Nb impurity in purple gold [Fm-3m, cubic] (element-rich limits at μ_i = μ_i(pure element) or where a vacancy formation energy reaches zero, other compounds neglected) was studied in PBEsol on r²SCAN geometries (remark: the same calculation in r2SCAN missed its lab check), where its Au-rich equilibrium activation enthalpy of diffusion via V_Al, with its most stable site as the zero of energy equals 2.18 eV and its Al-rich equilibrium activation enthalpy of diffusion via V_Al, with its most stable site as the zero of energy equals 2.86 eV.